First-principles data

compound  symmetry  theory  remark  electron band mass [m₀]
RbAuSe2  P4/mbm  r²SCAN  -  0.63
Ba2CuAgCd2S5  Cm  PBEsol  -  0.23
CsLi2Sb  Pmmn  rMS-RPBEl  doubtful: the cell isn't fully relaxed  0.27
KTlPdClBr3  Pm  r2SCAN+SOC  -  0.83
SrGeAs2O8  C2/m  AM05  -  0.45
CaSiTeO6  P-6c2  r2SCAN+D3(BJ)-ATM  -  0.58
RbCuS  P63/mmc  vdW-DF-cx  -  0.17
Zn3SSeTe  Cm  r²SCAN  -  0.14